DFT results

compound  space group  theory  remark  result
MgFeInO<sub>4</sub>  Imma  r2SCAN+U  -  vib. free energy (50 K) 67 meV per atom; vib. free energy (100 K) 66 meV per atom; vib. free energy (200 K) 58 meV per atom; vib. free energy (298 K) 44 meV per atom; vib. free energy (600 K) -37 meV per atom; vib. free energy (1000 K) -199 meV per atom
beta-brass (CuZn)  Pm-3m  r²SCAN  without LO-TO splitting  highest-frequency Γ mode without LO–TO splitting 208 cm^-1